Calculated properties

Formula, System, Theory, Remark, Result
H-terminated Si(111) (one H per surface Si atom), "etch step (*Si)GeH2(OH) + HCl(g) → *SiH + GeH2Cl(OH)(g) (HCl breaking the last Ge-Si back bond), supercell cross-section 1.15 nm²", RPBE//r2SCAN+rVV10, not checked against measurements, ΔE_ads prior to reaction (< 0 when bound) -0.12 eV; energy of the separated products relative to the separated reactants -0.59 eV; ΔE (separated reactants → adsorbed products) -0.50 eV; desorption energy E_des of the volatile product -0.09 eV
hydroxylated α-cristobalite SiO2(101) surface with a single-silanol density of 4.9 OH/nm², "etch step (*O)3SiF + HF(g) → (*O)2SiF2 + *OH (HF breaking the Si-O back bond), 1.63 nm^2 surface supercell", ωB97M-V//r2SCAN+rVV10, not checked against measurements, "ΔE_ads before reaction (negative if bound) -0.61 eV; E(product) − E(separated reactants) 0.12 eV; product energy relative to the isolated reactants, at the most favourable site found -0.41 eV"